Formula & Space group & Theory & Result \\
\hline
Hg₇In & Fm3̄m & r2SCAN meta-GGA & bulk modulus 22 GPa \\
MnS₃V & R3̄ & r2SCAN meta-GGA & shear modulus 34 GPa; Young's modulus 92 GPa \\